With PET-MAD-S 1.6 (machine-learned potential), we obtain for TeSe in Cmcm a volume per atom of 27.3 Å³ per atom.